Calculations on a (100)-oriented surface of orthorhombic SrCu$_{2}$O$_{3}$ in Cmmm, orthorhombic (4.0 Å thick film) with CHGNet 0.3.0 (machine-learned potential) yield a surface energy per unit area of 0.66 J/m².
With DFT-r2SCAN, we obtain for a (010)-oriented surface of monoclinic MgSnO$_{2}$ in P2$_{1}$/m, monoclinic (5.3 Å thick film) (remark: doubtful: it includes the strain energy of another functional's geometry) a surface energy per unit area of 0.95 J/m².
Calculations on a (11$\bar{2}$0)-oriented surface of trigonal Cs$_{2}$PdC$_{2}$ in P$\bar{3}$m1, trigonal (8.6 Å thick film) with MACE-MPA-0 (machine-learned potential) yield a surface energy per unit area of 0.28 J/m².
Calculations on a (100)-oriented surface of tetragonal ordered Sr$_{0.5}$Ca$_{0.5}$TiO$_{3}$ in I$\bar{4}$2m, tetragonal (5.5 Å thick film) with DFT-PBE yield a surface energy per unit area of 0.73 J/m².
With r²SCAN+rVV10, we obtain for a (11$\bar{2}$0)-oriented surface of hcp Zr (9.6 Å thick film) (remark: doubtful: it includes the strain energy of another functional's geometry) a surface energy per unit area of 1.93 J/m². Measurements on Zr (α (hcp), P63/mmc) find a mean surface energy of 1.9 J/m².
With DFT-r2SCAN, we obtain for a (11$\bar{2}$0)-oriented surface of rhombohedral ordered PbS$_{0.6}$Se$_{0.4}$ in R$\bar{3}$m, rhombohedral (8.5 Å thick film) (remark: doubtful: it includes the strain energy of another functional's geometry) a surface energy per unit area of 0.32 J/m².
With DFT-PBE, we obtain for a (11$\bar{2}$0)-oriented surface of rhombohedral ordered CdS$_{0.5}$Se$_{0.5}$ in R$\bar{3}$m, rhombohedral (6.0 Å thick film) a surface energy per unit area of 0.60 J/m².
Calculations on a (100)-oriented surface of θ-Al$_{2}$O$_{3}$ in C2/m, monoclinic (5.8 Å thick film) with DFT (LDA) (remark: doubtful: it includes the strain energy of another functional's geometry) yield a surface energy per unit area of 1.16 J/m². When Al2O3 (phase not stated) is measured, the mean surface energy is 0.905 J/m² (face).
With DFT-PBE, we obtain for a (11$\bar{2}$0)-oriented surface of pilsenite (Bi$_{4}$Te$_{3}$) (11.1 Å thick film) a surface energy per unit area of 0.41 J/m².
Calculations on the (11-20) surface of In3GaP4 in R3m (10.2 Å film) with PET-OMat-S (machine-learned potential) yield a surface energy per unit area of 0.57 J/m².
Calculations on a (11$\bar{2}$0)-oriented surface of trigonal GeSi$_{3}$C$_{3}$Sn in P3m1, trigonal (8.3 Å thick film) with DFT (LDA) yield a surface energy per unit area of 1.07 J/m².
Calculations on a (110)-oriented surface of CsCl-type CsBr (9.0 Å thick film) with DFT-PBE (remark: doubtful: it includes the strain energy of another functional's geometry) yield a surface energy per unit area of 0.11 J/m².